| Crystal | Space group | Functional | Shear modulus [GPa] | Young's modulus [GPa] | Poisson ratio | Density [g/cm³] | Hydrostatic bulk modulus [GPa] | Universal anisotropy index |
|---|---|---|---|---|---|---|---|---|
| Mg3SrZn2 | P6/mmm, no. 191 | r2SCAN meta-GGA | 23.8 | 59.6 | 0.25 | 3.42 | 39.9 | 0.34 |
| CdHgTe2 | Pbcn, no. 60 | r2SCAN+rVV10 | 9.1 | 23.9 | 0.31 | 7.12 | 20.9 | 1.5 |